DFT results

[r2SCAN meta-GGA] Mg-Pt-Zn compound MgPtZn [P-6m2]: R(450 nm) = 61 %, R(550 nm) = 67 %, R(633 nm) = 68 %, R(650 nm) = 68 %
[r2SCAN meta-GGA] PrSi [Pnma]: R(450 nm) = 45 %, R(550 nm) = 45 %, R(633 nm) = 44 %, R(650 nm) = 44 %
[r2SCAN meta-GGA] Mg2Ag7InSb2 (magnesium silver indium antimonide) [Cmmm]: R(450 nm) = 56 %, R(550 nm) = 57 %, R(633 nm) = 61 %, R(650 nm) = 61 %
[r2SCAN meta-GGA] Sr-Mg-Ga compound Sr2Mg3Ga2 [C2/m]: R(450 nm) = 57 %, R(550 nm) = 60 %, R(633 nm) = 65 %, R(650 nm) = 66 %
[r2SCAN meta-GGA] BaCu2GaSn [P4/nmm]: R(450 nm) = 47 %, R(550 nm) = 60 %, R(633 nm) = 65 %, R(650 nm) = 66 %
[r2SCAN+rVV10] Ba2ScHfS6 (barium scandium hafnium sulfide) [Fm-3m]: R(450 nm) = 27 %, R(550 nm) = 25 %, R(633 nm) = 22 %, R(650 nm) = 22 %
[r2SCAN meta-GGA] Sc-Pt-Cu compound Sc4Pt3Cu [Pm]: R(450 nm) = 45 %, R(550 nm) = 47 %, R(633 nm) = 48 %, R(650 nm) = 47 %
[r2SCAN meta-GGA] Cu2O (copper oxide) [Imma]: R(450 nm) = 36 %, R(550 nm) = 32 %, R(633 nm) = 29 %, R(650 nm) = 28 %
[r2SCAN meta-GGA] Sc-Cu-Zn compound Sc3CuZn2 [P4/mmm]: R(450 nm) = 43 %, R(550 nm) = 44 %, R(633 nm) = 46 %, R(650 nm) = 46 %
[r2SCAN+rVV10] Sr-Au-Bi compound Sr4Au2Bi5 [P2/m]: R(450 nm) = 45 %, R(550 nm) = 63 %, R(633 nm) = 65 %, R(650 nm) = 66 %
[r2SCAN+rVV10] Au-Zn-Bi compound AuZnBi [R-3m]: R(450 nm) = 75 %, R(550 nm) = 74 %, R(633 nm) = 73 %, R(650 nm) = 74 %
[r2SCAN meta-GGA] Y2Ni3B6 [Cmmm]: R(450 nm) = 47 %, R(550 nm) = 50 %, R(633 nm) = 58 %, R(650 nm) = 58 %